{"compound": "Co8B3C", "space_group": "#12", "method": "r2SCAN meta-GGA", "remark": "doubtful: the cell and its end members may not have kept one structure", "energy of mixing from Co2C and Co2B in the Pnnm structure [meV/atom]": 68.82}
{"compound": "Co4BC", "space_group": "#43", "method": "HSE06 hybrid DFT", "remark": "doubtful: the cell and its end members may not have kept one structure", "energy of mixing from Co2C and Co2B in the Pnnm structure [meV/atom]": 174.1}